amorphous Si3N4 with 4.3 NH2 and 4.3 NH per nm², reaction N-H* + MoCl5 → N-MoCl4* + HCl at a full inhibitor layer of hexafluoroacetylacetone (enol) (bound by Hhfac + NH2* → C5HO2F6* + NH3; 1.7 per nm²), 1.16 nm² cell, gas at 10 Pa; transition-state theory on rev-vdW-DF2//r2SCAN+rVV10 (remark: not checked against measurements; its edge-sharing tetrahedra may be unusually reactive; one patch of a glass that a learned potential made; the slab has a lower form; with estimated vibrations); base-10 logarithm of the per-site net rate in s⁻¹ at 250 °C, assuming no competing reactions: -9.7; base-10 logarithm of the per-site net rate in s⁻¹ at 400 °C, assuming no competing reactions: -7.8; base-10 logarithm of the per-site net rate in s⁻¹ at 550 °C, assuming no competing reactions: -6.6
bare Ru(0001), reaction [CH3O3S]* + HfCl4 → Cl* + [CH3O3S]HfCl3* at a full inhibitor layer of methanesulfonic acid (bound by MeSO3H → CH3SO3* + ½ H2; 5.7 per nm²), less one molecule per cell,, 1.57 nm² cell, gas at 10 Pa; transition-state theory on r2SCAN+rVV10 (remark: not checked against measurements; from a constrained structure, not a true saddle; the product can fall back, so it assumes a further step that takes 1 s; the top may be a constrained point on the way into the layer; with estimated vibrations); base-10 logarithm of the per-site net rate in s⁻¹ at 150 °C, assuming no competing reactions: 1.1; base-10 logarithm of the per-site net rate in s⁻¹ at 250 °C, assuming no competing reactions: 2.8; base-10 logarithm of the per-site net rate in s⁻¹ at 350 °C, assuming no competing reactions: 1.9